Calculated properties

A S substitutional on Cl (site 2 of 2) in Na<sub>2</sub>CaPbCl<sub>6</sub> [R3] (substitution level 1/18) was studied in hybrid DFT (HSE06), where its substitution energy equals 3.0 eV.
A Ga substitutional on Si (site 5 of 6) in SnSi<sub>6</sub>C<sub>2</sub>Ge<sub>5</sub> [R3m] (substitution level 1/18) was studied in DFT-PBEsol, where its substitution energy equals 0.2 eV.
A P substitutional on Te (site 6 of 8) in Cd<sub>3</sub>Hg<sub>5</sub>Te<sub>8</sub> [Cm] (substitution level 1/16) was studied in DFT (r2SCAN), where its substitution energy equals 1.2 eV.
A Br substitutional on Te in Hf<sub>6</sub>NiTe<sub>2</sub> [P31m] (substitution level 1/6) was studied in DFT-PBEsol, where its substitution energy equals 1.5 eV.
Si substituting for B (site 2 of 2) in HgB4O7 [Pmn21] (1 in 16) was studied in PET-OMAD-S (machine-learned potential), where its substitution energy equals -0.3 eV.
Within rev-vdW-DF2, Sn substituting for S (site 7 of 7) in Ag4CdGe2S7 [Cc] (1 in 14) (remark: doubtful: it includes the strain energy of another functional's geometry) is found to have a substitution energy of 1.6 eV.
Within PET-OMat-S (machine-learned potential), a Zn substitutional on Ni in half-Heusler UNiSn (substitution level 1/8) is found to have a substitution energy of 1.3 eV.
Within rVV10, a Cd substitutional on Si in CdI2-type silicon(IV) sulfide (substitution level 1/9) is found to have a substitution energy of 2.4 eV.
A Nb substitutional on Ta in Ta<sub>2</sub>PdSe<sub>6</sub> [C2/m] (substitution level 1/6) was studied in rev-vdW-DF2, where its substitution energy equals -0.2 eV.
Within DFT (r2SCAN), a Cd substitutional on Co in Ta<sub>2</sub>Co [I4/mcm] (substitution level 1/8) is found to have a substitution energy of 2.7 eV.
Within hybrid DFT (HSE06), a Sn substitutional on Al (4-fold site) in SrAg<sub>2</sub>Al<sub>2</sub> [Cmme] (substitution level 1/12) is found to have a substitution energy of -0.3 eV.
Within DFT-PBEsol, Cu substituting for Al in delafossite AgAlO2 [R-3m] (1 in 7) is found to have a substitution energy of 6.7 eV.